Ba$_{2}$CaBiO$_{6}$ in R-3 was studied in DFT (r2SCAN), where its formation energy from the elements equals -2.25 eV per atom.